First-principles data

- HfO2 (amorphous), reaction Hf-O + NH3 → Hf-NH2 + H-O of one molecule with one Hf-O bond, at one representative 2.2 Å Hf–O bond, attacked Hf coordinated by 6 O, leaving O by 4 Hf at 99°, 102° and 105° to that bond: r²SCAN+rVV10 (remark: barely checked against measurements; a learned potential made the glass; other bonds change too; probably about 0.2 eV too low, to judge by coupled cluster on molecules; the search is unsure in glasses with a metal; includes the molecule's move from another atom, where it may react more easily; the attacked bond doesn't fully break) reaction barrier measured from the molecule's most stable state beside the bond 3.06 eV
- Ge(100)-(2×1), with one Cl on each dimer atom, etch step (*Ge)2GeCl2 + Cl2(g) → (*Ge)GeCl3 + *GeCl (Cl2 breaking the Ge-Ge back bond; once the site has reacted with 1 Cl2), 1.28 nm² cell: rev-vdW-DF2//r²SCAN+rVV10 (remark: r2SCAN+rVV10 missed its lab check on barriers; a lower path may exist; includes the strain of a crowded layer) activation energy E_a, referenced to the adsorbed state 0.33 eV, ΔE_TS (relative to the separated reactants) 0.14 eV, transition-state energy relative to the final state, E_TS − E_FS 2.14 eV, effective activation energy E_a,eff (largest uphill climb from any state to a later one) 0.33 eV
- amorphous SiO2 film surface with an areal OH density of 4.1/nm², reaction O-H* + SnCl4 → O-SnCl3* + HCl, in-plane cell area 1.45 nm²: optB88-vdW//r²SCAN+rVV10 (remark: r2SCAN+rVV10 missed its lab check on barriers; a lower path may exist; one patch of a glass that a learned potential made; the slab has a lower form) activation energy E_a referenced to the adsorbed state 0.89 eV, saddle-point energy relative to the isolated reactants 0.02 eV
- H-Si(100) surface (2×1, 1 H on each dimer atom), etch step (*O)(*Si)(*SiH)SiF + HF(g) → (*Si)(*SiH)SiF2···*OH (HF adding across the Si-O back bond; O inserted in one of its back bonds), A_cell = 1.18 nm²: HSE06-D3(BJ)//r²SCAN+rVV10 (remark: r2SCAN+rVV10 missed its lab check on barriers) forward barrier from the adsorbed state 1.22 eV, ΔE_TS vs. isolated reactants 0.85 eV, back-reaction barrier 0.35 eV
- bare TiN(100), reaction SiMe2(nBu)(NMe2) → C8H20NSi* + H* (by C-H scission, on the surface's metal atoms; SiMe2(nBu)(NMe2) = butyl(dimethylamino)dimethylsilane), 1.16 nm² cell: rev-vdW-DF2//r²SCAN+rVV10 (remark: r2SCAN+rVV10 missed its lab check on barriers; crowded by its periodic images) activation energy E_a referenced to the adsorbed state 1.53 eV, saddle-point energy relative to the isolated reactants 0.29 eV
- hydroxylated alpha-Al2O3 (0001) surface with 15.3 bridging OH groups per square nanometre, reaction O-H* + (O)2HfCl2* → (O)3HfCl* + HCl (later ligand exchange; following O-H* + HfCl4 → O-HfCl3* + HCl and then O-H* + O-HfCl3* → (O)2HfCl2* + HCl; the grafted Hf is bonded to two O and two OH of the surface), in-plane supercell area 1.37 nm²: ωB97M-V//r²SCAN+rVV10 (remark: r2SCAN+rVV10 missed its lab check on barriers; no saddle was found) E_a 1.34 eV, E_a,overall incl. desorption (largest energy increase from any state to a later one) 1.34 eV
- a-Si3N4 with 4.3 NH2/nm² and 4.3 NH/nm², reaction HfI4 → HfI3* + I*, in-plane cell area 1.16 nm²: r²SCAN+rVV10 (remark: this method missed its lab check on barriers; includes a surface proton's move; its edge-sharing tetrahedra may be unusually reactive; one patch of a glass that a learned potential made; the saddle may be that of another motion; the slab has a lower form) activation energy E_a referenced to the adsorbed state 1.79 eV
- otherwise H-passivated Si(001)-2×1 surface, reaction Si3H8(g) → Si2H5* + SiH3* (dissociative adsorption; Si2H5 goes to the Ge atom and SiH3 to the Si atom) at the two atoms of one dimer (bare Si and bare Ge), in-plane supercell area 2.36 nm²: rev-vdW-DF2//r²SCAN+rVV10 (remark: r2SCAN+rVV10 missed its lab check on barriers) E_a (relative to the adsorbed state) 0.37 eV, energy of the transition state above the separated reactants -0.21 eV, reverse barrier height E_b,rev 2.08 eV, maximum uphill energy along the reaction pathway, from any state to any later one 0.37 eV
- bare W(110) slab, reaction [C4H10O3P]H* + MoO2Cl2 → [C4H10O3P]MoOCl2(OH)* at a full inhibitor layer of butylphosphonic acid (bound by BuPO3H2 → PC4H10O3* + ½ H2; 5.4 per nm²), in-plane cell area 1.48 nm²: r²SCAN+rVV10 (remark: not checked against measurements; the adsorbed precursor is ionized, so this holds only at about one per cell) activation energy E_a referenced to the adsorbed state 0.63 eV
- hydroxylated monoclinic ZrO2(-111), with 4.5 bridging OH per nm², reaction C6H11* + H2O → C6H12O + H* at a full inhibitor layer of 3-hexyne (bound by hexyne + H* → C6H11*; 3.0 per nm²), 1.33 nm² cell: HSE06-D3(BJ)//r²SCAN+rVV10 (remark: r2SCAN+rVV10 missed its lab check on layers' densities and losses; a higher saddle may lie on the way) activation energy E_a referenced to the adsorbed state 2.82 eV, saddle-point energy relative to the isolated reactants 1.63 eV